trigonal CrHfSi2C4 [P3m1] | DFT (PBEsol) | lowest optical phonon at the zone centre (negative if imaginary): 48.23 cm⁻¹
WPtAg [P4/nmm], +2.4% biaxial strain in the (001) plane, other dimensions held | DFT (PBEsol) | lowest optical phonon at the zone centre (negative if imaginary): 30.39 cm⁻¹
BaSrCu2P2 [P-3m1] | HSE06 hybrid DFT | lowest optical phonon at the zone centre (negative if imaginary): 81.75 cm⁻¹
monoclinic RbGeH2 [C2] | HSE06 hybrid DFT | lowest optical phonon at the zone centre (negative if imaginary): 49.28 cm⁻¹
LuPd2Ga2 [I4/mmm] | SevenNet-l3i5 (machine-learned potential) | lowest optical phonon at the zone centre (negative if imaginary): 65.43 cm⁻¹
NiRu2 [P-3m1] | SG4 | lowest optical phonon at the zone centre (negative if imaginary): 110.2 cm⁻¹
half-Heusler CaLiP | DFT-LDA | lowest optical phonon at the zone centre (negative if imaginary): 282.5 cm⁻¹
tetragonal Ga2AuTi [P4/mmm], at the lattice parameters of TiAuAl2 | MACE-MPA-0 (machine-learned potential) | lowest optical phonon at the zone centre (negative if imaginary): 83.87 cm⁻¹
ZrMoV4 [F-43m] | HSE06 hybrid DFT | lowest optical phonon at the zone centre (negative if imaginary): 182.4 cm⁻¹
tetragonal ZnAuZr2 [P4/mmm] | r2SCAN meta-GGA | lowest optical phonon at the zone centre (negative if imaginary): 84.09 cm⁻¹
trigonal ZnCoSr2O2Se2 [P3m1], -0.5% [11-20] uniaxial strain | DFT (PBEsol) (remark: not the ground state) | lowest optical phonon at the zone centre (negative if imaginary): 57.40 cm⁻¹
cubic InIrTiSr [F-43m] | DFT (PBEsol) | lowest optical phonon at the zone centre (negative if imaginary): 107.8 cm⁻¹ | birefringence (extraordinary less ordinary index): 0.000